Simulation summary

compound & symmetry & method & result \\
\hline
tetragonal ErOs$_{2}$Si$_{2}$ & I4/mmm, no. 139 & DFT (r2SCAN) & plasma frequency 4.81 eV; RMS Fermi velocity 5.36 ×10⁵ m/s; interconnect figure of merit ρλ 11.9 ×10⁻¹⁶ Ω m²; ħω_p,min 4.45 eV; highest plasma frequency ω$_{p}$ in any direction 5.47 eV; resistivity–mean free path product along the best axis 9.33 ×10⁻¹⁶ Ω m² \\
Zr2AuZn & Amm2 & DFT (r2SCAN) & reflectance at 450 nm 44 %; reflectance at 550 nm 48 %; reflectance at 633 nm 53 %; reflectance at 650 nm 54 % \\
monoclinic TaVWMo$_{3}$ & P2$_{1}$/m, no. 11 & DFT (r2SCAN) & ⟨V$_{Bader}$⟩(Ta) 16.1 Å^3; ⟨V$_{Bader}$⟩(V) 11.3 Å^3; ⟨V$_{Bader}$⟩(W) 17.0 Å^3; ⟨V$_{Bader}$⟩(Mo) 16.5 Å^3 \\
orthorhombic LaMg$_{5}$Cu$_{2}$ & Immm, no. 71 & DFT (r2SCAN) & La 5d projected DOS at the Fermi level (states/eV per La atom) 1.56; La 4f projected DOS at the Fermi level (states/eV per La atom) 0.11; Cu 3d projected DOS at the Fermi level (states/eV per Cu atom) 0.077 \\